Calculated properties

When Pb2GeSe4 (P21/m) is calculated with r²SCAN (remark: doubtful), the hole effective mass (harmonic mean over directions) is 0.584 m₀. When C6H10N4O (P-1, triclinic) (external pressure of 1 GPa) is calculated with r2SCAN+D3(BJ) (remark: doubtful), the hole effective mass (harmonic mean over directions) is 4.273 m₀. We ran r2SCAN+D3(BJ) on C4H10N2S4 (P21/c, monoclinic) (shear strain of +4.5% between the [010] and [001] directions) (remark: doubtful) and found that its hole effective mass (harmonic mean over directions) is 1.344 m₀. We ran r2SCAN+D3(BJ)+SOC on C10H6Te2 (P-1) and found that its hole effective mass (harmonic mean over directions) is 2.219 m₀. When C4O2Te4 (P21/c, monoclinic) is calculated with rVV10, the hole effective mass (harmonic mean over directions) is 1.382 m₀. When Zn7Se5Te2 (R3m, rhombohedral) is calculated with r²SCAN, the hole effective mass (harmonic mean over directions) is 0.290 m₀. When SnIn2F4 (I4/mmm, tetragonal) is calculated with LDA (remark: doubtful: the gap is so narrow that the bands may be inverted), the hole effective mass (harmonic mean over directions) is 1.105 m₀. We ran LDA (VWN) on cubic perovskite strontium stannate (ε_biax = +3% in the (111) plane) and found that its hole effective mass (harmonic mean over directions) is 1.089 m₀. When alpha-krypton difluoride (I4/mmm, tetragonal) (external pressure of 1 GPa) is calculated with HSE06+D3 (remark: doubtful), the hole effective mass (harmonic mean over directions) is 3.143 m₀. When Ga4InN5 (Cm, monoclinic) (external pressure of 6 GPa) is calculated with PBEsol, the hole effective mass (harmonic mean over directions) is 0.337 m₀. When Mg2Mn2S3Se (R3m) (on the lattice of Mg2Cd2S3Se) is calculated with r²SCAN, the hole effective mass (harmonic mean over directions) is 0.517 m₀ and the highest spin moment of any atom is 4.474 μ_B. Measurements on SiC (6H, P63mc) find a hole mass of 1 m_e (p-type, Hall measurements). When 15R-silicon carbide (shear strain of +1.5% between the [11-20] and [1-100] directions) is calculated with GFN1-xTB (tight binding), the hole effective mass (harmonic mean over directions) is 1.043 m₀, the E(ε) − E(0) is 1.088 meV/atom and the shear stress σ_s is 2.060 GPa. When Pb2CaTe3 (Immm, orthorhombic) is calculated with r²SCAN, the hole effective mass (harmonic mean over directions) is 0.183 m₀, the Voigt–Reuss–Hill shear modulus is 24.72 GPa, the Hill Young's modulus E_H is 61.90 GPa, the Poisson's ratio (Voigt–Reuss–Hill average) is 0.252 and the polycrystalline longitudinal sound velocity is 3.322 km/s. We ran TASK on orthorhombic-I zirconia and found that its hole effective mass (harmonic mean over directions) is 2.116 m₀. When CH7N7O4 (Pc, monoclinic) (ε_biax = -2% in the (001) plane) is calculated with r2SCAN+D4 (remark: doubtful), the hole effective mass (harmonic mean over directions) is 4.215 m₀. When Cu3P (Pm-3m) is calculated with optB88-vdW, the hole effective mass (harmonic mean over directions) is 0.762 m₀. When potassium hexafluoroplatinate(IV) (P-3m1, trigonal) is calculated with LDA (remark: doubtful), the hole effective mass (harmonic mean over directions) is 3.872 m₀. We ran LDA on strontium pyrotantalate (Cmc21, orthorhombic) (remark: doubtful) and found that its hole effective mass (harmonic mean over directions) is 2.133 m₀. When titanite-type CaGe2O5 (C2/c, monoclinic) (external pressure of 16 GPa) is calculated with GLLB-SC, the hole effective mass (harmonic mean over directions) is 2.892 m₀. We ran MGGAC on CH7Ga3O (P-1) (remark: doubtful) and found that its hole effective mass (harmonic mean over directions) is 1.126 m₀. We ran r²SCAN on AlGaNb2O8 (Cm) (remark: doubtful: two programs disagree under PBEsol) and found that its hole effective mass (harmonic mean over directions) is 2.627 m₀. When Cu2BeGeS4 (I-4, tetragonal) is calculated with TASK, the hole effective mass (harmonic mean over directions) is 0.681 m₀. We ran rVV10 on hcp Ar (P63/mmc) (remark: doubtful) and found that its hole effective mass (harmonic mean over directions) is 2.491 m₀. When Zn2KBO3F2 (R32, rhombohedral) is calculated with PBEsol, the hole effective mass (harmonic mean over directions) is 2.003 m₀, the Voigt–Reuss–Hill shear modulus is 13.29 GPa, the Hill Young's modulus E_H is 33.37 GPa, the elastic stiffness coefficient c11 is 100.6 GPa and the elastic stiffness coefficient c12 is 50.63 GPa. We ran LDA on MnCdS2 (Cm, monoclinic) (ε_biax = +0.5% in the (100) plane) (remark: doubtful) and found that its hole effective mass (harmonic mean over directions) is 0.913 m₀. When Cs3Cl2Br (P-6m2, hexagonal) is calculated with rSCAN (remark: doubtful), the hole effective mass (harmonic mean over directions) is 4.314 m₀. When AgBGeO4 (I-4, tetragonal) is calculated with r²SCAN (remark: doubtful), the hole effective mass (harmonic mean over directions) is 3.284 m₀. We ran PBEsol on Zn4Hg2Cd2SeS7 (Pm, monoclinic) (shear strain of +3% between the [010] and [001] directions) and found that its hole effective mass (harmonic mean over directions) is 0.250 m₀, its E(ε) − E(0) is 1.083 meV/atom and its shear stress σ_s is 0.511 GPa. When Cs2TeO4 (I4/mmm) is calculated with PBEsol, the hole effective mass (harmonic mean over directions) is 1.615 m₀, the Voigt–Reuss–Hill shear modulus is 30.13 GPa, the Hill Young's modulus E_H is 72.88 GPa, the elastic stiffness coefficient c11 is 150.5 GPa and the elastic stiffness coefficient c12 is 26.14 GPa. We ran BLYP on scandium dioxide (C2/m, monoclinic) (ε_biax = +1.2% in the (001) plane) and found that its hole effective mass (harmonic mean over directions) is 1.740 m₀. We ran optB88-vdW on KHBr2 (I4/mcm) (+1.5% shear strain between [001] and [100]) and found that its hole effective mass (harmonic mean over directions) is 0.982 m₀, its E(ε) − E(0) is 0.105 meV/atom and its shear stress σ_s is 0.089 GPa. When Ba2HgSe2F2 (P-4m2) is calculated with GLLB-SC, the hole effective mass (harmonic mean over directions) is 0.810 m₀.